First-principles data

At the PBEsol+D3(BJ)+U level, Mg2EuAs2 (P-3m1) (-1.5% biaxial strain in the (0001) plane) shows a maximum site-projected spin moment of 6.732 Bohr magnetons, a strain energy E_s of 4.412 meV atom⁻¹ and a mean in-plane stress (negative in compression) of -2.045 GPa.
According to GGA-PBEsol, potassium gadolinium telluride (KGdTe₂) (R3̄m) (under uniaxial strain of +1.6% in the [0001] direction) has a maximum site-projected spin moment of 6.955 Bohr magnetons, a strain energy E_s of 0.968 meV atom⁻¹ and an applied uniaxial stress (σ > 0 for tension) of 0.560 GPa.
According to HSE, yttrium molybdenum oxide (Y₃MoO₆) (R3̄) (remark: doubtful) has a maximum site-projected spin moment of 2.500 Bohr magnetons.
At the DD-PBE0 level, EuFCl (P4/nmm) shows a maximum site-projected spin moment of 6.855 Bohr magnetons.
According to HSE, indium manganese gallium fluoride (InMnGaF₆) (P312) has a maximum site-projected spin moment of 4.478 Bohr magnetons.
According to r²SCAN+SOC, RbOsF6 (R-3) has a maximum site-projected spin moment of 2.215 Bohr magnetons and a largest absolute orbital contribution to an atom's magnetic moment of 0.099 Bohr magnetons.
At the MS1 level, barium iridium palladium oxide (BaIrPdO₆) (P312) shows a maximum site-projected spin moment of 1.396 Bohr magnetons.
According to r²SCAN, ScSbCo2O6 (R3) (remark: not the ground state) has a maximum site-projected spin moment of 2.612 Bohr magnetons.
According to r²SCAN, scandium nickel fluoride (ScNiF₆) (P1̄) (in the ScPtF₆ lattice) has a maximum site-projected spin moment of 2.257 Bohr magnetons.
According to r²SCAN, VGe2I6 (C2/m) has a maximum site-projected spin moment of 2.648 Bohr magnetons.
According to HISS, lithium cobalt oxide (Li₃CoO₄) (Cmmm) (remark: not the ground state) has a maximum site-projected spin moment of 1.552 Bohr magnetons.
According to N12-SX, CdMn2SnO6 (R3) has a maximum site-projected spin moment of 4.470 Bohr magnetons.
According to WC, palladium nickel fluoride (PdNiF₆) (R3̄) has a maximum site-projected spin moment of 1.563 Bohr magnetons.
According to PBEsol+SOC, BeMnGeSiAs₄ (I4̄) has a maximum site-projected spin moment of 3.991 Bohr magnetons and a largest absolute orbital contribution to an atom's magnetic moment of 0.011 Bohr magnetons.
At the r²SCAN level, sodium terbium oxide (NaTbO₂) (I4₁/amd) shows a maximum site-projected spin moment of 5.884 Bohr magnetons.
According to r²SCAN, Cs2SrMnI2Br4 (I4/mmm) has a maximum site-projected spin moment of 4.601 Bohr magnetons.